GGA-PBEsol predicts that W diffusion along the Σ5 (001) twist grain boundary in bcc Mo (remark: the same calculation in r2SCAN missed its lab check) has a migration energy of the substitutional tungsten–molybdenum vacancy complex along [310] of 1.06 eV, a migration energy of the substitutional tungsten–molybdenum vacancy complex along [1̄30] of 1.06 eV, a diffusion barrier of the W interstitial or interstitialcy along [310] of 1.46 eV and a diffusion barrier of the W interstitial or interstitialcy along [1̄30] of 1.46 eV.